Calculated properties

PBE0-D3(BJ) predicts that the gas-phase reaction MoHCl3(thf)2 → MoCl2(thf)2 + HCl (thf: tetrahydrofuran) has a magnitude of the imaginary vibrational frequency at the first-order saddle point of 638 cm^-1, a d(Mo-H) of the breaking bond in the transition state of 2.051 Å, a d(Mo-Cl) of the breaking bond in the transition state of 2.573 Å and a Cl···H separation in the TS structure for the nascent bond of 1.390 Å. PBE0-D3(BJ) predicts that the gas-phase reaction Ga(iPr)3 + HF → Ga(iPr)2F + C3H8 has a magnitude of the imaginary vibrational frequency at the first-order saddle point of 694 cm^-1, a d(F-H) of the breaking bond in the transition state of 1.094 Å, a d(Ga-C) of the breaking bond in the transition state of 2.155 Å, a C···H separation in the TS structure for the nascent bond of 1.508 Å and a Ga···F separation in the TS structure for the nascent bond of 2.160 Å. PBE0-D3(BJ) gives the gas-phase reaction SiH3Me + NH3 → SiH3(NH2) + CH4 a magnitude of the imaginary vibrational frequency at the first-order saddle point of 1185 cm^-1, a d(N-H) of the breaking bond in the transition state of 1.166 Å, a d(Si-C) of the breaking bond in the transition state of 2.342 Å, a C···H separation in the TS structure for the nascent bond of 1.560 Å and a Si···N separation in the TS structure for the nascent bond of 1.876 Å. PBE0-D3(BJ) gives the gas-phase reaction SiCl3(NHMe) → SiHCl3 + HN=CH2 a magnitude of the imaginary vibrational frequency at the first-order saddle point of 753 cm^-1, a d(C-H) of the breaking bond in the transition state of 1.888 Å, a d(Si-N) of the breaking bond in the transition state of 1.825 Å and a Si···H separation in the TS structure for the nascent bond of 1.620 Å. PBE0-D3(BJ) gives the gas-phase reaction SiMe(OMe)3 → SiHMe(OMe)2 + HCHO a magnitude of the imaginary vibrational frequency at the first-order saddle point of 418 cm^-1, a d(C-H) of the breaking bond in the transition state of 1.439 Å, a d(Si-O) of the breaking bond in the transition state of 2.252 Å and a Si···H separation in the TS structure for the nascent bond of 1.607 Å. PBE0-D3(BJ) predicts that the gas-phase reaction GeCl3(OEt) → GeCl3(OH) + C2H4 has a magnitude of the imaginary vibrational frequency at the first-order saddle point of 1552 cm^-1, a d(C-H) of the breaking bond in the transition state of 1.292 Å, a d(O-C) of the breaking bond in the transition state of 2.061 Å and an O···H separation in the TS structure for the nascent bond of 1.393 Å. PBE0-D3(BJ) gives the gas-phase reaction AlH2(NEt2) → AlH + HNEt2 a magnitude of the imaginary vibrational frequency at the first-order saddle point of 1410 cm^-1, a d(Al-H) of the breaking bond in the transition state of 1.693 Å, a d(Al-N) of the breaking bond in the transition state of 1.912 Å and a N···H separation in the TS structure for the nascent bond of 1.491 Å. PBE0-D3(BJ) predicts that the gas-phase reaction InH2(NMe2) → InH3 + MeN=CH2 has a magnitude of the imaginary vibrational frequency at the first-order saddle point of 758 cm^-1, a d(C-H) of the breaking bond in the transition state of 1.685 Å, a d(In-N) of the breaking bond in the transition state of 2.292 Å and an In···H separation in the TS structure for the nascent bond of 1.904 Å. PBE0-D3(BJ) predicts that the gas-phase reaction SeH(OEt) → Se + EtOH has a magnitude of the imaginary vibrational frequency at the first-order saddle point of 1510 cm^-1, a d(Se-H) of the breaking bond in the transition state of 1.591 Å, a d(Se-O) of the breaking bond in the transition state of 1.977 Å and an O···H separation in the TS structure for the nascent bond of 1.304 Å. PBE0-D3(BJ) gives the gas-phase reaction Mo(NEt2)5 → Mo(NHEt)(NEt2)4 + C2H4 a magnitude of the imaginary vibrational frequency at the first-order saddle point of 1496 cm^-1, a d(C-H) of the breaking bond in the transition state of 1.628 Å, a d(N-C) of the breaking bond in the transition state of 1.511 Å and a N···H separation in the TS structure for the nascent bond of 1.189 Å. PBE0-D3(BJ) gives the gas-phase reaction B(nBu)Cl2 → BHCl2 + C4H8 (C4H8: 1-butene) a magnitude of the imaginary vibrational frequency at the first-order saddle point of 230 cm^-1, a d(C-H) of the breaking bond in the transition state of 1.895 Å, a d(B-C) of the breaking bond in the transition state of 1.795 Å and a B···H separation in the TS structure for the nascent bond of 1.218 Å. PBE0-D3(BJ) predicts that the gas-phase reaction Ni(Me-amd)2 + H2O → Ni(OH)(Me-amd) + HMe-amd (Me-amd: N,N'-dimethylacetamidinato) has a magnitude of the imaginary vibrational frequency at the first-order saddle point of 130 cm^-1, a d(O-H) of the breaking bond in the transition state of 1.000 Å, a d(Ni-N) of the breaking bond in the transition state of 2.380 Å, a N···H separation in the TS structure for the nascent bond of 1.714 Å and a Ni···O separation in the TS structure for the nascent bond of 2.237 Å.